First-principles data

the gas-phase dissociative ionization e⁻ + SiMe3I → SiMe3⁺ + I + 2 e⁻ was studied in ωB97M-V//ωB97X-D3(BJ) (remark: not checked against measurements), where its thermochemical threshold energy at 0 K equals 9.59 eV. a single Cu adatom on Au(111) with both in-plane lattice constants reduced by 3% was studied in RPBE (remark: the same calculation in r2SCAN+rVV10 missed its lab check on metal adatoms), where its adsorption energy from the free atom (negative if bound) equals -2.170 eV. Within rev-vdW-DF2, the reaction SiH3CH3* → CH3* + SiH3* on Si-terminated IrSi(011) (axes b < a < c) (remark: it probably has a faster way to split; further bonds break past the saddle) is found to have a C-Si distance in the transition state (breaking bond) of 2.38 Å, a magnitude of the transition state's imaginary frequency (rigid slab) of 261 cm-1, a net Bader charge on the adsorbate in the transition state of -0.12 e and a zero-point correction to the forward barrier of -0.06 eV. The reaction 1/2 Cl2(g) → Cl(surface) on monolayer MoS2, after adsorbing 2.9 Cl per nm² (1.40 nm² cell) was studied in r2SCAN+rVV10 (remark: not checked against measurements; a rebuilt layer, which a real surface needn't reach; this coverage is unstable against its neighbours, or a lower structure was missed), where its mean reaction energy (from zero up to this coverage) equals 0.44 eV. Within PBEsol ΔSCF on r2SCAN+rVV10 geometries, a surface Co atom (bonded to 9 Co, and to C of the adsorbate; level with the adsorbate-free surface's top heavy atom; one of 3 alike) beside the adsorbed product of the step SiMe3* → SiMe2* + Me* (earlier: SiMe3(NMe2) dissociates at its bond to NMe2) on bare Co(0001) (coverage 1.19 per nm²) (remark: its lab check passed, but had no case like this; its calibration, in a metal, may not carry over; the product may have lower forms; about the mean of a spin-split line) is found to have a core-level Co 2p3/2 binding energy (from the Fermi level, calibrated to one measured line) of 778.20 eV. Within RPBE + defect scattering theory, Cl substituting for Al in an off-center position in cubic Al2Sc [Fd-3m, cubic] (remark: not checked against measurements) is found to have a residual resistivity in the dilute limit of 28.1 μΩ cm per at.%. gaseous AsOI (name: iodooxoarsenic) was studied in binary-encounter-Bethe (BEB) theory on Hartree-Fock orbitals with an ωB97M-V threshold (remark: not checked against measurements), where its electron-impact ionization rate coefficient (Maxwellian electrons, kT = 2 eV) equals 3.7e-16 m³/s, its electron-impact ionization rate coefficient (Maxwellian electrons, kT = 3 eV) equals 2.8e-15 m³/s, its electron-impact ionization rate coefficient (Maxwellian electrons, kT = 5 eV) equals 1.7e-14 m³/s and its electron-impact ionization rate coefficient (Maxwellian electrons, kT = 10 eV) equals 7.8e-14 m³/s. sulfur at the Σ3 (110) twist boundary in body-centered cubic molybdenum (one solute atom per 0.84 nm²) was studied in r²SCAN (remark: only its sign was checked against measurements), where its Rice-Wang change in the work of separation per solute atom (negative if embrittling) (solute at its most stable site on either fracture surface) equals -3.99 eV and its change in the work of separation per area (solute at its most stable site on either fracture surface) equals -0.76 J/m². An In atom (neighbours O at 2.04, 2.07, 2.09 and 2.14 Å; nearest metal Zn at 3.29 Å; 2.37 Å from the defect) at an O vacancy (charge +1; the missing O was bonded to 2 In, 1 Ga and 1 Zn; nearest metals In at 2.1 Å, Zn at 2.2 Å, In at 2.4 Å, Ga at 3.0 Å and Zn at 3.1 Å) in a-InGaZnO (In:Ga:Zn = 1:3:2) was studied in LAK on r2SCAN geometries (remark: a learned potential made the glass; this form is never the stable one in HSE06), where its net s spin on the atom (in its PAW sphere) equals 0.004 electrons, its net p spin on the atom (in its PAW sphere) equals 0.003 electrons and its net d spin on the atom (in its PAW sphere) equals 0.003 electrons. Within PBEsol on r2SCAN+rVV10 geometries, perovskite-type SrHfO3 co-doped on the Hf sublattice with 1 Ga and 1 Ta per 8 formula units (lowest arrangement found, stress-free, space group P-1, pseudocubic axes a ≤ b ≤ c) (remark: not checked against measurements) is found to have a mean Born effective charge of Sr along a of 2.55 e, a mean Born effective charge of Sr along b of 2.55 e, a mean Born effective charge of Sr along c of 2.50 e, a mean Born effective charge of Hf along a of 5.71 e, a mean Born effective charge of Hf along b of 5.71 e and a mean Born effective charge of Hf along c of 5.73 e. The point defect C_{Ge} in diamond-cubic Ge (neutral, 1e20 defects/cm³) was studied in HSE06 (partly with r2SCAN force constants) + T-matrix and Boltzmann transport (remark: the same calculation in r2SCAN missed its lab check), where its mean phonon-defect scattering rate from the force-constant change alone (0.5 THz) equals 0.0031 ns⁻¹, its mean phonon-defect scattering rate from the force-constant change alone (1 THz) equals 0.070 ns⁻¹, its mean phonon-defect scattering rate from the force-constant change alone (1.5 THz) equals 0.70 ns⁻¹, its mean phonon-defect scattering rate from the force-constant change alone (2 THz) equals 8.1 ns⁻¹, its mean phonon-defect scattering rate from the force-constant change alone (3 THz) equals 61 ns⁻¹ and its mean phonon-defect scattering rate from the force-constant change alone (4 THz) equals 56 ns⁻¹. Within transition-state theory on r2SCAN-D4//PBE0-D3(BJ), the gas-phase reaction InMe2(StBu) → InMe2(SH) + Me2C=CH2 (remark: not checked against measurements) is found to have a log10 of the high-pressure rate constant in s⁻¹ (200 °C) of -7.9, a log10 of the high-pressure rate constant in s⁻¹ (300 °C) of -3.9 and a log10 of the high-pressure rate constant in s⁻¹ (400 °C) of -1.1. the gas-phase dissociation SiMe3(CF3) → SiMe2(CF3) + CH3 was studied in r2SCAN-D4//ωB97X-D3(BJ) (remark: not checked against measurements), where its bond dissociation energy at 0 K equals 3.69 eV. HF adsorbed on hydroxylated bixbyite In2O3(111), with 3.4 bridging OH per nm² (coverage 0.56 per nm², intact) was studied in ωB97M-V//r2SCAN+rVV10 (remark: not checked against measurements; at best metastable, as a reacted form is lower in r2SCAN+rVV10), where its adsorption energy (negative if bound) equals -0.92 eV. Within r2SCAN+rVV10, a bilayer of α-In2Se3 (fourfold side up) on α-In2Se3 (fourfold side down) with its upper layer shifted 1/6 of the cell's long diagonal from AbBcA AcBbA stacking (at -2% biaxial strain, sites lettered from the bottom, anions in capitals, AbBcA BaCcB is at 1/3) (remark: not checked against measurements; a layer's own planes slip at some shifts, so it may keep its form only by symmetry) is found to have an energy relative to AbBcA BaCcB stacking of 50.07 meV per unit cell, an interlayer spacing between the facing atomic planes of 3.402 Å and an electrostatic potential step (vacuum above minus below) of 1.8 mV. the gas-phase dissociative electron attachment e⁻ + GaMe(OMe)2 → GaMe(OMe) + OCH3⁻ was studied in r2SCAN-D4//ωB97X-D3(BJ) (remark: not checked against measurements), where its thermochemical threshold energy at 0 K equals 2.21 eV. Within HSE, B on Ga's site next to interstitial N in wurtzite GaN [P63mc] (charge +1, spin 1, about Cs symmetry, nucleus: Ga with 4 N at 1.93 to 1.96 Å, 4.27 Å from the atom with the most spin, mean of 2 alike) (remark: the isotropic part lacks core polarization) is found to have an isotropic ⁶⁹Ga hyperfine coupling a of 19.1 MHz and an axial ⁶⁹Ga hyperfine coupling b (A∥ = a + 2b) of 1.91 MHz. Within HISS, the V_{Si}–As_{Si} center in diamond cubic Si [Fd-3m, cubic] (net spin 0 μB at charge +1 and 1 μB at charge 0) (remark: such barriers missed their lab check, and real ones can be far lower) is found to have a classical capture barrier from the configuration-coordinate curves (hole capture at charge 0) of 0.04 eV and a Marcus capture barrier (hole capture at charge 0) of 0.02 eV. β-Ga2O3 (C2/m) with Ta on 8.33% of the Ga sites (3.2×10²¹ cm⁻³) (periodic array of neutral dopants, site beside 6 O, at the undoped r2SCAN lattice, no spin-orbit coupling) was studied in HSE06 on r2SCAN geometries (remark: not checked against measurements; dopant states pin the Fermi level, so the carrier count is an estimate), where its mean energy of the second-lowest majority-spin Ta d level in the conduction band (above the valence band edge) equals 6.52 eV, its bottom of the second-lowest majority-spin Ta d level in the conduction band (above the valence band edge) equals 6.48 eV, its top of the second-lowest majority-spin Ta d level in the conduction band (above the valence band edge) equals 6.60 eV, its filling of the second-lowest majority-spin Ta d level in the conduction band equals 0.0 % and its share on Ta of the second-lowest majority-spin Ta d level in the conduction band equals 72 %. Within CCSD(T)//ωB97X-D3(BJ), the GeH + Cl⁻ channel of DEA to gaseous GeHCl (remark: not checked against measurements) is found to have a thermochemical threshold energy at 0 K of 0.45 eV. Within harmonic transition-state theory on RPBE//rev-vdW-DF2, the reaction SiHBr* → SiBr* + H* on Si-terminated tetragonal WSi2(112) (remark: the surface itself rearranges; the barrier may be too low, as DFT didn't follow the whole path) is found to have a log10 of the forward rate constant in s⁻¹ (200 °C) of 6.9, a log10 of the forward rate constant in s⁻¹ (300 °C) of 7.9 and a log10 of the forward rate constant in s⁻¹ (400 °C) of 8.7. a neutral V atom interacting with a neutral Ag atom in vacuum (lowest electronic state found, spin-unrestricted) was studied in scalar-relativistic MP2 (remark: unlike r2SCAN's), where its net number of unpaired spins (0.6 Å apart) equals 4. electron-impact production of H⁺ from gaseous AsH with neutral As and 2 free electrons in the final state was studied in PBE0-D3(BJ)//ωB97X-D3(BJ) (remark: not checked against measurements), where its thermochemical threshold energy at 0 K equals 16.37 eV. Within r2SCAN-D4//PBE0-D3(BJ), the gas-phase reaction SiCl(CH3)3 → C2H6 + SiClCH3 (remark: not checked against measurements) is found to have a reaction enthalpy at 298 K of 264.8 kJ/mol. Al(N(CH3)2)Cl2 on the Al-terminated RuAl(100) surface was studied in rev-vdW-DF2, where its zero-point energy change on adsorption equals 0.04 eV, its net Bader charge on the adsorbate equals -0.46 e, its work function change on adsorption (one adsorbate per 1.07 nm²) equals 0.36 eV and its highest harmonic wavenumber of the adsorbate equals 3019 cm-1. HfO2 (polar orthorhombic Pca2₁) doped with Mg on 3.12% of the cation sublattice and charge-balanced by vacancies on 1.56% of O sites ((001) film at -3% biaxial strain, one quasi-random Hf31MgO63 cell, uniform polarization reversal with oxygen crossing the cation planes, through Pbcm) was studied in GGA-PBEsol (remark: the same calculation in r2SCAN+rVV10 missed its lab check; real films switch at far lower fields), where its intrinsic coercive field from the path's steepest slope (forward) equals 20.7 MV/cm and its intrinsic coercive field from the path's steepest slope (backward) equals 19.8 MV/cm. A surface O atom (bonded to H and Si, and to Al of the adsorbate; donating an H bond to O; 0.1 Å below the adsorbate-free surface's top heavy atom) beside the adsorbed product of the step O-H* + AlMe2Cl → O-AlMeCl* + CH4 on α-cristobalite SiO2(101) with 4.9 single silanols per nm² (coverage 0.61 per nm²) was studied in r2SCAN ΔSCF on r2SCAN+rVV10 geometries (remark: its lab check passed, but had no case like this; the product may have lower forms), where its core-level O 1s binding energy (from the vacuum level of the adsorbate-free surface, calibrated to one measured line) equals 540.01 eV, its core-level O 1s binding-energy shift (relative to the substrate's own line) equals 2.04 eV, its initial-state part of the O 1s shift (relative to the substrate's own line) equals 1.75 eV and its final-state (screening) part of the O 1s shift (relative to the substrate's own line) equals 0.29 eV. The V_{As}–N_{As} center in ZB GaAs (charge 0, spin 1/2, about C1 symmetry, nucleus: As with 4 Ga at 2.44 to 2.56 Å, 2.56 Å from the atom with the most spin) was studied in HSE (remark: this charge is never the stable one), where its net spin on the atom (in its Voronoi cell) equals 0.074 electrons, its net s spin on the atom (in its PAW sphere) equals 0.008 electrons, its net p spin on the atom (in its PAW sphere) equals 0.033 electrons and its net d spin on the atom (in its PAW sphere) equals 0.001 electrons. Within rev-vdW-DF2, atomic H adsorbed on Al-terminated θ-CuAl2(001) precovered with 2.2 acac per nm² (1.83 nm² cell, acac: acetylacetonate) (remark: the layer has a lower arrangement that the search missed) is found to have a net Bader charge on the adsorbate of -0.82 e, a work function change on adsorption of -0.02 eV and a highest harmonic wavenumber of the adsorbate of 1801 cm-1. Within transition-state theory on HSE06-D3(BJ)//r2SCAN+rVV10, the reaction O-Hf(NMe2)3* + H2O → O-Hf(NMe2)2(OH)* + HNMe2 (co-reactant's ligand exchange; following O-H* + Hf(NMe2)4 → O-Hf(NMe2)3* + HNMe2; the grafted Hf is bonded to two O of the surface) on hydroxylated m-ZrO2(-111) with 4.5 bridging OH groups per nm² (1.33 nm² cell) (remark: r2SCAN+rVV10 missed its lab check on barriers; the barrier may be largely the molecule's release from another site) is found to have a log10 of the rate of crossing the barrier in s⁻¹ (from the gas at 1 Torr, per free site, 300 °C) of 0.6, a log10 of the rate of crossing the barrier in s⁻¹ (from the gas at 1 Torr, per free site, 400 °C) of 0.8, a log10 of the rate constant of crossing the barrier in s⁻¹ (from the adsorbed state, 100 °C) of -3.9, a log10 of the rate constant of crossing the barrier in s⁻¹ (from the adsorbed state, 200 °C) of -0.4, a log10 of the rate constant of crossing the barrier in s⁻¹ (from the adsorbed state, 300 °C) of 1.9 and a log10 of the rate constant of crossing the barrier in s⁻¹ (from the adsorbed state, 400 °C) of 3.5. Within r2SCAN+rVV10, HfO2 with the monoclinic P21/c structure and 6.25% cationic substitution by Ti (clamped to the polar phase's (111) plane at -3% biaxial strain, in its own lowest orientation, one quasi-random Hf30Ti2O64 cell) (remark: the monoclinic phase is strongly distorted) is found to have a density of 10.018 g/cm³ and an effective polar phonon frequency of 312 cm-1. gaseous Cu(NH2)2 (name: diamidocopper) was studied in ωB97X-D3(BJ), where its zero-point energy equals 1.364 eV, its lowest harmonic wavenumber equals 123 cm-1 and its highest harmonic wavenumber equals 3669 cm-1.